Calculations on a Ga atom (bonded to 5 O; 3.88 Å from the defect) at interstitial H (charge -1; as a hydroxyl; nearest metals Ga at 2.5 Å, Ga at 2.6 Å, Ga at 2.6 Å, In at 2.7 Å and Ga at 3.4 Å) in non-crystalline In–Ga–Zn oxide with [In]:[Ga]:[Zn] = 1:2:1 with LAK on r2SCAN geometries (remark: such values missed their lab check; a learned potential made the glass; metals trap two of the electrons, and in HSE06 such forms are almost never as stable as charge +1; includes a lasting rearrangement of the glass; the sign means little, as η is near 1) yield a ⁷¹Ga quadrupolar coupling constant C_Q of 10.1 MHz.
Calculations on a Ga atom (bonded to 4 O at 1.80 to 1.85 Å) (the lower in coupling of 2 such) in amorphous InGaZnO4 (defect-free, quenched sample 5) with r2SCAN with semicore states (remark: such values missed their lab check; a learned potential made the glass) yield a ⁷¹Ga quadrupolar coupling constant C_Q of 12.7 MHz.